In$_3$Se$_2$ [R-3m, #166] by r2SCAN+rVV10, for the best-conducting or the mean polarisation (remark: above a zero of ε1 at 0.58 eV that is too damped to count) → energy of the lowest plasmon for the best-conducting or the mean polarisation 13.47 eV
Lu$_6$WO$_{12}$ [R-3, #148] by DFT-r2SCAN → electronic permittivity by r2SCAN 4.39
RbAlSiO$_4$ [Pna2$_1$, #33] by DFT-r2SCAN → bulk modulus 49 GPa
Tl2Cu2SnTe4 [Fmm2] by DFT-HSE06 → formation energy -0.28 eV/atom
double perovskite Sr$_2$InTaO$_6$, temperature: 300 by DFT-r2SCAN → lattice thermal conductivity along c at 300 K by the Boltzmann equation in r2SCAN 4.16 W/(m K)
alpha'-distrontium silicate(013) [Pnma, #62] by DFT-r2SCAN → surface energy 0.99 J/m2
ordered Ba$_{0.5}$Sr$_{0.5}$O [R-3m, #166] by BSE on r2SCAN → linear dichroism of the O K edge 0.47 Mb, depth of the O K edge's first peak under the conduction band by the Bethe-Salpeter equation -1.3 eV
Al$_2$GeTe [I-42d, #122] by DFT-HSE06 → lattice thermal conductivity in its best direction at 300 K by the Boltzmann equation in HSE06 23.01 W/(m K)